Simulation summary

We ran PBEsol, on the structure from r2SCANh, of the electrons alone, at long wavelengths on monoclinic AlNbO4 (space group C2/m) and found that its refractive index in PBEsol is 2.044 and its birefringence in PBEsol is 0.139. When CrSrO4 (space group #14) is calculated with PBEsol, on the structure from r2SCANh, of the electrons alone, at long wavelengths, the refractive index in PBEsol is 1.892 and the birefringence in PBEsol is 0.082. In experiments on it, the refractive index is 2.01. We ran PBEsol, on the structure from r2SCAN+rVV10, of the electrons alone, at long wavelengths on DySbTe3 (space group #160) and found that its refractive index in PBEsol is 4.316 and its birefringence in PBEsol is 0.794. We ran PBEsol, on the structure from B3LYP, of the electrons alone, at long wavelengths on SrLiN (space group #131) and found that its refractive index in PBEsol is 2.612 and its birefringence in PBEsol is 0.283. We ran PBEsol, on the structure from r2SCANh, of the electrons alone, at long wavelengths on Bi2La2Ca3SrO12 (space group #1) and found that its refractive index in PBEsol is 2.126 and its birefringence in PBEsol is 0.035. When rock-salt SrO is calculated with PBEsol, on the structure from r2SCANh, of the electrons alone, at long wavelengths, the refractive index in PBEsol is 1.965 and the birefringence in PBEsol is 0.000. Measurements on it find a refractive index of 1.87 (average index). When SrO2 (space group #139) is calculated with PBEsol, on the structure from r2SCANh, of the electrons alone, at long wavelengths, the refractive index in PBEsol is 1.831 and the birefringence in PBEsol is 0.060. When SbSiTe3 (space group #148) is calculated with PBEsol, on the structure from r2SCAN+rVV10, of the electrons alone, at long wavelengths, the refractive index in PBEsol is 4.242 and the birefringence in PBEsol is 1.073.